{"compound": "initially bare monoclinic HfO2(-111), after replacing 5.3 O per nm² by 2 Br each", "system": "1.31 nm² cell", "method": "r2SCAN+rVV10", "remark": "a rebuilt layer, which a real surface needn't reach", "Bader charge state (average net charge) of newly added Br attached to 2 Hf [e]": -0.62, "average Br–Hf distance for added Br with 2 bonded Hf neighbours [Å]": 2.733}